With PBE0-D3(BJ), we obtain for the gas-phase reaction LaCp2H → LaCp2 + H a La-H distance to the leaving ligand in the reactant of 2.107 Å, a total Wiberg-Mayer bond order to the leaving ligand of 0.85, a relaxed force constant of the bond that breaks of 92 N/m, a Bader charge on the leaving ligand in the reactant of -0.61 e and an electronic dissociation energy to unrelaxed fragments of 285 kJ/mol.